- tetragonal CuAlTe$_2$ (110)/tetragonal CuGaTe$_2$ (110): DFT-HSE06 valence band step from the substrate to the film -0.24 eV
- BaSn$_{0.5}$Zr$_{0.5}$O$_3$/BiYO$_3$, coherently strained to (001)-oriented BaZr$_{0.75}$Hf$_{0.25}$O$_3$: a dielectric-dependent hybrid + spin-orbit coupling valence band step from the second layer to the first layer -1.289 eV, calculated energy gap of the first layer 6.298 eV, calculated energy gap of the second layer 3.630 eV
- Pbam Pb3O4(110) on I41/amd ZrSiO4(100): r2SCAN+rVV10 interfacial work of separation 0.82 J/m^2, closest atomic contact across the interface 2.02 angstrom, interfacial dipole shift -1.41 eV
- Si (100)/Hf$_2$Si interface, with interfacial Te: r2SCAN with HSE06 band edges (remark: this method failed its lab check) electron injection barrier 0.29 eV, hole injection barrier 0.83 eV
- Pm-3m TbHg(100) on P63/m Si3N4(10-10): r2SCAN+rVV10 (remark: this method failed a lab check: work of separation) interfacial work of separation 3.23 J/m^2
- interface between V (110) and rock salt-type TiC (110): r2SCAN+rVV10 vertical distance across the interface 1.23 angstrom
- interface between Ta (110) and anti-rutile-type Ti$_2$N (110): r2SCAN+rVV10 interfacial work of separation 3.87 J/m^2, work of adhesion (capped at twice the metal surface energy) 3.87 J/m^2, equilibrium contact angle 69 degrees, vertical distance across the interface 1.69 angstrom
- rhombohedral PdCoO$_2$ (01-15)/hexagonal WC (10-10) interface: r2SCAN+rVV10 interfacial work of separation 3.46 J/m^2, closest atomic contact across the interface 1.45 angstrom, contact potential difference V$_{CPD}$ -1.10 eV
- Pnma LaScO3(001) on Fm-3m Ag(110): r2SCAN+rVV10 (remark: this method missed its lab check) static ε$_{zz}$ of the film (z along the normal) 29.9
- AlN (000-1)/ScPt$_3$ interface: r2SCAN with HSE06 band edges (remark: this method failed its lab check) electron injection barrier 2.47 eV, hole injection barrier 3.14 eV
- Sb substituting for Si at the TiN(001)/Si(001) interface, at a coverage of 1.35 × 10¹⁴ atoms cm⁻²: DFT-r2SCAN (remark: a nearly equal site gives another shift; a lone dopant may differ; an idealized interface; this method failed its lab check) energy of the substitutional solute deep inside the Si region, relative to the primary interface site 1.27 eV, E(Si site, 7th Si atomic layer) − E(main interface site) 1.11 eV, energy at the substitutional site in the third Si atomic layer relative to the main interface site 0.60 eV, energy with respect to the main interfacial site when replacing Si in the first atomic layer of silicon 0.00 eV
- monolayer ZrSe3 on Cr(100): r2SCAN+rVV10 with HSE06 band edges (remark: the sheet didn't stay whole; this method failed a lab check: a barrier's change between two contacts, against spectra) electron injection barrier 0.047 eV, hole injection barrier 1.177 eV